Q: What does BLYP give for yttrium lutetium silicide (YLu₃Si₄) in Cm, No. 8 (remark: doubtful: it includes the strain energy of another functional's geometry)?
A: The mixing energy relative to YSi and LuSi in the Cmcm structure is 5.050 meV per atom.